compound	system	functional	remark	result
amorphous Al2O3 film surface with an areal OH density of 7.2/nm²	reaction [C5H7O2]* + Mo(PhEt)2 → [C5H7O2]Mo(PhEt)* + PhEt (Mo(PhEt)2 = bis(ethylbenzene)molybdenum) at a full inhibitor layer of acetylacetone (enol) (bound by Hacac + OH* → C5H7O2* + H2O; 3.6 per nm²), supercell area of 1.11 nm²	r2SCAN+rVV10	not checked against measurements; crowded by its periodic images; from a constrained structure, not a true saddle; one patch of a glass that a learned potential made; the slab has a lower form; the top may be a constrained point on the way into the layer; the true top may be higher	transition-state energy relative to the adsorbed state 2.50 eV
OH-covered a-SiO2 with 4.1 OH nm⁻²	reaction O-H* + SiMe3(NC4H8) → O-SiMe3* + pyrrolidine (first ligand exchange), surface supercell of 1.45 nm²	ωB97M-V//r2SCAN+rVV10 with a CCSD(T) cluster correction	r2SCAN+rVV10 missed its lab check on barriers; a barrierless path may exist; one patch of a glass that a learned potential made; the saddle covers only part of the step	transition-state energy relative to an intermediate 0.41 eV; transition-state energy relative to the separated reactants -0.78 eV; E_b,rev referenced to the adsorbed products 1.09 eV; overall activation energy, largest rise from any state to a later one, with desorption included 0.89 eV